Calculated properties

At the HSE06 level, α-PbO2 [Pbcn] (-2.4% uniaxial strain along [100]) shows a calculated E_gap of 0.2 eV. As measured, unstrained PbO2 (β, P42/mnm) has an optical gap of 1.7 eV.

According to PBEsol, PdCo₂Fe₉ [No. 123] has a calculated E_gap of 0.0 eV.

At the PBEsol level, Mg2HgO3 [P2/m] shows a calculated E_gap of 0.0 eV.

At the HSE06+D3(BJ) level, F [I4/m] shows a calculated E_gap of 6.1 eV.

At the HSE06 level, Al₃Mg [No. 139] (at the lattice parameters of VAl₃) shows a calculated E_gap of 0.0 eV.

According to HSE06, In3Al3P5Sb [P3m1] (+1.5% biaxial strain in the (10-10) plane) has a calculated E_gap of 0.0 eV.

According to vdW-DF, epsilon1-Cu3Ge [Pmmn] has a calculated E_gap of 0.0 eV.

According to HSE06, Sc₃AsS₃ [No. 8] has a calculated E_gap of 2.5 eV.